Calculated properties

DFT-HSE06 run on 4H-silicon carbide, Ga–B defect pair (Ga_{Si}–B_{C}), 4H polytype, charge -1, spin 1/2, on the hexagonal site of Si and the quasi-cubic site of C, about Cs symmetry, nucleus: B with 3 Si at 1.91 Å and 1 Ga at 2.12 Å, part of the defect and with the most spin (remark: in a test radical the isotropic part was over 25% off the all-electron value) finished: principal ¹¹B hyperfine coupling constant of smallest magnitude = -10.3 MHz, intermediate-magnitude principal value of the ¹¹B hyperfine tensor = -10.8 MHz, principal ¹¹B hyperfine coupling constant with the largest absolute value = 72.7 MHz, core-polarization contribution to the ¹¹B isotropic hyperfine coupling constant = -36.8 MHz
DFT-HSE06 run on h-BN (P63/mmc), B on N's site next to B on N's site, at the measured lattice, charge +1, spin 1/2, about Cs symmetry, nucleus: B with 3 N at 1.40 to 1.43 Å, 3.83 Å from the atom with the most spin (remark: in a test radical the isotropic part was over 25% off the all-electron value) finished: principal ¹¹B hyperfine coupling constant of smallest magnitude = -2.39 MHz, intermediate-magnitude principal value of the ¹¹B hyperfine tensor = -4.29 MHz, principal ¹¹B hyperfine coupling constant with the largest absolute value = -4.30 MHz, core-polarization contribution to the ¹¹B isotropic hyperfine coupling constant = 0.42 MHz